[HSE06 hybrid DFT] sapphire (Al2O3), interstitial W atom (W_i), charge +2, spin 1, about S6 symmetry, nucleus: Al with 6 O at 1.82 to 2.00 Å, 3.71 Å from the atom with the most spin, mean of 6 alike (remark: the isotropic part lacks core polarization): principal ²⁷Al hyperfine coupling of smallest magnitude = 3.79 MHz, aluminum-27 A-tensor principal value ranked second by magnitude = 3.82 MHz, largest-magnitude principal value of the ²⁷Al hyperfine tensor = 5.58 MHz